First-principles data

formula & space group & system & method & theoretical electronic band gap [eV] & lab value \\
\hline
BN & P6$_{3}$/mmc, No. 194 & biaxial ε$_{∥}$ = +1%, (0001) plane & GLLB-SC & 6.4 & unstrained BN (hexagonal, P63/mmc): band gap 6.5 eV (approximate value) \\
GaPSe$_{4}$ & I$\bar{4}$, No. 82 & -3.6% biaxial strain in (001), no Poisson relaxation & RPBE & 1.6 & - \\
SnGeSe4 & I-4 & -0.75% biaxial strain in the (001) plane & HSE06@PBE & 2.2 & - \\
Br$_{3}$Cl$_{3}$K$_{2}$Re & R3m, No. 160 & - & HSE06@PBE & 2.6 & - \\
AgLaO$_{8}$W$_{2}$ & C2/m, No. 12 & biaxial ε$_{∥}$ = -3%, (001) plane & SCAN & 2.9 & - \\
BAl7N8 & Cm & - & DFT-LDA & 4.2 & - \\
monoclinic InSe & C2/m & +2.4% biaxial strain in the (001) plane & GW (G₀W₀@PBE) & 0.6 & unstrained InSe (phase not stated): band gap 1.2 eV \\
Al$_{2}$CoCu & Pmc2$_{1}$, No. 26 & - & r2SCAN meta-GGA & 0.0 & - \\